First-principles data

Compound; Case; Method; Remark; Fermi level above the amorphous InGaZnO4 VBM at which charge states 0 and -1 have equal formation energy [eV]
oxygen interstitial close to the amorphous Al2O3/amorphous InGaZnO4 interface; 3.0 Å from interface 2 on the amorphous InGaZnO4 side, bonds to 1 In, 1 O, 1 Zn in charge state 0 and to 1 Al, 2 In, 1 Zn in charge state -2; HISS; "one site in one model; a metastable level in HSE06; the glass itself may hold the carrier; not converged with the cell's size; its depth differs with its charge; the same calculation in HSE06 missed its lab check"; 2.57